| formula | symmetry | system | theory | volume [Å³ per atom] |
|---|---|---|---|---|
| Al₃GaSb₂Bi₂ | Fmm2 | - | GGA-PBEsol | 30.4 |
| intermetallic NbAuLi | Cmme | at 6 GPa | GGA-PBEsol | 15.0 |